Simulation summary

Pb4S3Te (R3m) by DFT (PBEsol) (remark: without LO-TO splitting) → highest-frequency Γ mode without LO–TO splitting 241 1/cm
Al2In2P3As (Amm2) by r2SCAN meta-GGA (remark: without LO-TO splitting) → highest-frequency Γ mode without LO–TO splitting 410 1/cm
Hg4PbSe4Te (I-4m2) by MACE-MPA-0 (machine-learned potential) (remark: without LO-TO splitting) → highest-frequency Γ mode without LO–TO splitting 146 1/cm
Sn4ZrY (F-43m) by r2SCAN meta-GGA (remark: without LO-TO splitting) → highest-frequency Γ mode without LO–TO splitting 204 1/cm
AgCa3 (P-6m2) by BEEF-vdW (remark: without LO-TO splitting) → highest-frequency Γ mode without LO–TO splitting 153 1/cm
GaIn2N3 (P3m1) by MACE-MPA-0 (machine-learned potential) (remark: without LO-TO splitting) → highest-frequency Γ mode without LO–TO splitting 639 1/cm
Rh4NbTa3 (I4/mmm) by r2SCAN meta-GGA (remark: without LO-TO splitting) → highest-frequency Γ mode without LO–TO splitting 230 1/cm
InNb4C2S (P-6m2) by DFT (PBEsol) (remark: without LO-TO splitting) → highest-frequency Γ mode without LO–TO splitting 658 1/cm
Pd2PtAl3 (P4/mmm) by HSE06 hybrid DFT (remark: without LO-TO splitting) → highest-frequency Γ mode without LO–TO splitting 321 1/cm
Be4Mg2S3Se3 (P3m1) by PET-MAD-S 1.6 (machine-learned potential) (remark: without LO-TO splitting) → highest-frequency Γ mode without LO–TO splitting 633 1/cm
GaScBaTe4 (P-42m), on the lattice of BaAlGaTe4 by r2SCAN meta-GGA (remark: without LO-TO splitting) → highest-frequency Γ mode without LO–TO splitting 272 1/cm
InMgCa (P4/nmm), at 4 GPa by HSE06 hybrid DFT (remark: without LO-TO splitting) → highest-frequency Γ mode without LO–TO splitting 263 1/cm
Hg2Li2RbCsS4 (Cmm2) by DFT (PBEsol) (remark: without LO-TO splitting) → highest-frequency Γ mode without LO–TO splitting 386 1/cm
Ga3AgAs2Se2 (P-4m2) by PET-OMAD-S (machine-learned potential) (remark: without LO-TO splitting) → highest-frequency Γ mode without LO–TO splitting 266 1/cm
Cd5Se4Te (R3m) by Stillinger-Weber (force field) (remark: without LO-TO splitting) → highest-frequency Γ mode without LO–TO splitting 254 1/cm
Zn4SSe3 (P-4m2) by r2SCAN meta-GGA (remark: without LO-TO splitting) → highest-frequency Γ mode without LO–TO splitting 301 1/cm